First-principles data

Compound & Symmetry & Case & Theory & Remark & Result \\
\hline
monoclinic hafnia & - & F–N complex (F_O–N_i), charge +1, spin 1/2, on the O site with 3 Hf at a mean 2.08 Å, about C1 symmetry, nucleus: F with 3 Hf at 2.15 to 2.26 Å and 1 O at 2.45 Å, part of the defect, 2.54 Å from the atom with the most spin & hybrid DFT (HSE06) & this charge is never the stable one & net unpaired spin inside the atomic Voronoi polyhedron 0.002 electrons; net p-electron spin within the atom's projector augmented-wave sphere 0.001 electrons \\
beta-silicon nitride & - & Ge–H complex (Ge_Si–H_i), charge 0, spin 1/2, about Cs symmetry, nucleus: Si with 4 N at 1.71 to 1.77 Å, 2.77 Å from the atom with the most spin, mean of 2 alike & hybrid DFT (HSE06) & this charge is never the stable one & net unpaired spin inside the atomic Voronoi polyhedron 0.002 electrons; integrated d spin density inside the atomic PAW sphere 0.001 electrons \\
silicon (Si) & - & B–Pt complex (B_Si–Pt_Si), charge 0, spin 1/2, about C3v symmetry, nucleus: Si with 4 Si at 2.35 to 2.40 Å, 3.64 Å from the atom with the most spin, mean of 3 alike & r2SCAN on HSE06 geometries & - & net unpaired spin inside the atomic Voronoi polyhedron 0.042 electrons \\
alpha-quartz silica & - & F–vacancy complex (F_O–V_Si), charge 0, spin 1/2, about C1 symmetry, nucleus: F with 1 Si at 1.58 Å, part of the defect, 3.15 Å from the atom with the most spin & PBEsol on HSE06 geometries & - & net unpaired spin inside the atomic Voronoi polyhedron -0.001 electrons \\
4H-silicon carbide & - & interstitial H (H_i), 4H polytype, charge 0, spin 1/2, about C3v symmetry, nucleus: Si with 4 C at 1.89 to 1.91 Å and 1 H at 1.94 Å, 1.94 Å from the atom with the most spin, mean of 3 alike & hybrid DFT (HSE06) & this charge is never the stable one & net unpaired spin inside the atomic Voronoi polyhedron 0.015 electrons; s-projected spin magnetization within the atom's PAW sphere 0.003 electrons; net p-electron spin within the atom's projector augmented-wave sphere -0.005 electrons; integrated d spin density inside the atomic PAW sphere 0.013 electrons \\
gallium nitride (GaN) & - & substitutional Cu on the Ga site (Cu_Ga), charge +1, spin 3/2, about C3v symmetry, nucleus: Cu with 4 N at 1.96 Å, part of the defect and with the most spin & DD-PBE0 on HSE06 geometries & - & net unpaired spin inside the atomic Voronoi polyhedron 0.841 electrons \\
sinoite (disilicon dinitride oxide) & - & C–vacancy complex (C_N–V_N), charge -1, spin 1/2, about C1 symmetry, nucleus: Si with 1 O at 1.64 Å and 2 N at 1.72 to 1.75 Å, with the most spin & r2SCAN on HSE06 geometries & - & net unpaired spin inside the atomic Voronoi polyhedron 0.419 electrons \\
zinc blende Si0.5Ge0.5 & F-43m & substitutional Cu on the Si site (Cu_Si), an ordered alloy, charge -2, spin 1/2, about Cs symmetry, nucleus: Si with 4 Ge at 2.41 Å, 2.41 Å from the atom with the most spin, mean of 2 alike & PBEsol on HSE06 geometries & - & net unpaired spin inside the atomic Voronoi polyhedron 0.031 electrons \\